We ran HSE06@PBE on Na₂TaNbO₆ [R3̄] (uniaxial strain ε = -2% along [0001]) and found that its calculated bandgap energy is 4.1 eV.
When Pd₂Ni₂GeSi₃ [Pm] (ε_biax = -1.5% in the (001) plane, all other strains zero) is calculated with PBEsol, the D(E) averaged from about 0.2 eV below to about 0.2 eV above E_F is 0.339 states/eV per atom.
When TaAl [P4/mmm] is calculated with PBE, the mean atomic volume is 17 Å^3/atom.
When HfZr₂SnO₈ [C222] (at the lattice parameters of HfZr₂TiO₈) is calculated with mBJ, the calculated bandgap energy is 5.3 eV.
When Pb2HfZrO6 [P4/mmm] is calculated with mBJ, the calculated direct band gap is 3.573 eV.
When Rb₂V₅O₁₃ [I4mm] is calculated with PBE+U, the maximum local spin moment is 0.980 μB.
We ran PBE on TiTaWAl₉ [Fmm2] and found that its mean atomic volume is 16 Å^3/atom.
When Mg₆S₅Te [P3m1] is calculated with PBEsol, the θ_D from elastic constants is 294.4 K.